crystal	case	method	remark	result
wurtzite GaN	palladium substituting for gallium, charge -1, spin 1, about Cs symmetry, nucleus: N with 3 Ga at 1.87 to 1.91 Å and 1 Pd at 2.15 Å, 2.15 Å from the atom with the most spin, mean of 2 alike	r2SCAN on HSE06 geometries	-	quadrupole coupling eQVzz/h of ¹⁴N -1.00 MHz; net spin on the atom (in its Voronoi cell) 0.123 electrons
magnesium segregated at the Cu(001)∥TiN(001) coincidence interface	substitutional on Cu (0.9 Å from the interface plane, one solute per 0.83 nm²), 13:9 commensurate cells, misorientation 33.7°, TiN strains 1.5% and 1.5%	DFT-r2SCAN	not checked against measurements; an idealized interface, with no sites tried inside the TiN	segregation energy from a substitutional site in bulk Cu (negative if bound) -0.59 eV